Computed values

Within HSE, a neutral Ga vacancy (site 3 of 3) in Ga6AlAs7 in Imm2 (28-atom cell) is found to have a computed widest gap near the Fermi level of 0.931 eV and a computed gap between filled and empty levels of 0.000 eV.

As measured, WO3 (γ, monoclinic I) has a band gap of 2.6 eV (298 K). WO3 in Pbcm was studied in LDA+U, where its computed widest gap near the Fermi level equals 1.127 eV and its computed gap between filled and empty levels equals 1.127 eV.

A neutral Ti vacancy in TiAl2Cl8 in C2/c (44-atom cell) was studied in HSE06+D3(BJ) (remark: doubtful), where its computed widest gap near the Fermi level equals 2.001 eV.

Li₃RuO₄ in P2/c was studied in DFT-LDA, where its computed widest gap near the Fermi level equals 0.427 eV and its computed gap between filled and empty levels equals 0.427 eV.

When undoped CaV2O4 (Pnma) is measured, the optical gap is 0.07 eV (onset of optical conductivity, optical conductivity from reflectivity). Within r2SCAN+rVV10, Cr substituting for vanadium (Cr_V) in CaV₂O₄ in I4₁/amd (on 1 of 8 sublattice sites) is found to have a computed widest gap near the Fermi level of 0.428 eV and a computed gap between filled and empty levels of 0.428 eV.

Experiment gives undoped BeTe (F-43m) a band gap of 2.8 eV. S substituting for Te (S_Te) in BeTe in P4₂/mnm (on 1 of 16 sublattice sites) was studied in DD-RSH-CAM+SOC, where its computed widest gap near the Fermi level equals 2.609 eV and its computed gap between filled and empty levels equals 2.609 eV.

Within r²SCAN, LaCu₂BiO₂Te₂ in P4mm is found to have a computed widest gap near the Fermi level of 0.245 eV and a computed gap between filled and empty levels of 0.245 eV.

Within WC, InGa6P7 in Imm2 is found to have a computed widest gap near the Fermi level of 1.405 eV and a computed gap between filled and empty levels of 1.405 eV.